First-principles data

The removal of one surface atom as GeBr2(g) on HBr/Ge(100) at a coverage of 4.7 HBr per nm², starting from the clean p(2×2) buckled-dimer surface (1.28 nm² cell) was studied in r²SCAN+rVV10 (remark: not checked against measurements; a rebuilt layer, which a real surface needn't reach; an upper bound), where its E_rem, lowest value among the sites found, any ligands sourced from the surface equals 2.58 eV.
The removal of one surface atom as HfCl4(g) on initially bare amorphous HfO2, after adsorbing 5.0 HCl per nm² (1.20 nm² cell) was studied in HSE06//r²SCAN+rVV10 (remark: not checked against measurements; a rebuilt layer, which a real surface needn't reach; an upper bound; one patch of a glass that a learned potential made), where its E_rem, lowest value among the sites found, any ligands sourced from the surface equals 3.24 eV.
Within rev-vdW-DF2//r²SCAN+rVV10, the removal of one surface atom as GeI(g) on Si0.5Ge0.5(100)-(2×1), one H per dimer atom, with 3.3 H per nm² then replaced by I (1.23 nm² cell) (remark: not checked against measurements; an upper bound; one random arrangement of the alloy) is found to have an E_rem, lowest value among the sites found, any ligands sourced from the surface of 4.78 eV.
The removal of one surface atom as Al(g) on N/Al(110) with 4.4 N atoms nm⁻² adsorbed on the originally clean surface (0.90 nm² cell) was studied in RPBE//r²SCAN+rVV10 (remark: not checked against measurements; a rebuilt layer, which a real surface needn't reach; an upper bound), where its E_rem, lowest value among the sites found, any ligands sourced from the surface equals 3.30 eV.